{"formula": "Cl-covered Si(001)-2×1 with rebonded SB steps", "case": "reaction PH3(g) + Cl* → PH2* + HCl(g) (exchange with a surface group; the two bonds swap partners) at a surface Si atom that is rebonded to a step, 4.73 nm² cell", "xc": "r²SCAN+rVV10", "zero-point vibrational contribution to ΔE_ads in the pre-reaction state [eV]": 0.06, "ZPE correction to the reaction energy, separated reactants → separated products [eV]": -0.01}
{"formula": "α-quartz SiO2(0001) with 9.7 Q2 silanols (OH groups) per nm²", "case": "etch step (*O)2SiF2 + HF(g) → (*O)SiF3 + *OH (HF breaking the Si-O back bond, with a neighbouring group of the surface as the proton's relay), 1.44 nm² slab cell", "xc": "r²SCAN+rVV10", "change in zero-point energy on adsorption, before reaction [eV]": 0.09, "ZPVE correction to ΔE_rxn (product relative to separated reactants) [eV]": 0.10}
{"formula": "hydroxylated α-Al2O3(0001), with 15.3 bridging OH per nm²", "case": "reaction Ru(chd)(CO)3 → Ru(chd)(CO)2* + CO (neutral ligand's displacement; chd = 1,3-cyclohexadiene), 1.37 nm² cell", "xc": "r²SCAN+rVV10", "zero-point vibrational contribution to ΔE_ads in the pre-reaction state [eV]": 0.00, "ZPE correction to the reaction energy, separated reactants → separated products [eV]": -0.09}
{"formula": "β-Si3N4(0001) substrate with reactive-site densities of 6.0 NH2/nm² and 6.0 NH/nm²", "case": "reaction N-ZrCl3* + NH3 → N-ZrCl2(NH2)* + HCl (co-reactant's ligand exchange; following N-H* + ZrCl4 → N-ZrCl3* + HCl; the grafted Zr is bonded to one N and three NH2 of the surface), in-plane supercell area 1.50 nm²", "xc": "r²SCAN+rVV10", "zero-point vibrational contribution to ΔE_ads in the pre-reaction state [eV]": 0.07, "ZPE correction to the reaction energy, separated reactants → separated products [eV]": -0.11}
{"formula": "Si0.5Ge0.5(100)-(2×1) with one Cl per dimer atom", "case": "etch step (*Si)2GeCl2 + Cl(g) → (*Si)GeCl3 + *Si• (Cl• breaking the Ge-Si back bond, from the Ge side; once the site has reacted with 1 Cl2), 1.22 nm² cell, Ge site starting with 2.14 and 2.24 Å bonds to Cl and 2.37 and 2.46 Å bonds to Si", "xc": "r²SCAN+rVV10", "remark": "includes the strain of a crowded layer; one random arrangement of the alloy; without the halogen atom's spin-orbit coupling", "change in zero-point energy on adsorption, before reaction [eV]": 0.01}
{"formula": "hydroxylated monoclinic HfO2(-111), with 2.3 terminal OH and 2.3 bridging OH per nm²", "case": "etch step *Hf + *OH + HI(g) → *Hf-I + H2O(g) (HI turning OH into H2O), 1.31 nm² cell", "xc": "r²SCAN+rVV10", "change in zero-point energy on adsorption, before reaction [eV]": 0.05, "ZPE correction to the reaction energy (separated reactants → separated products) [eV]": 0.06}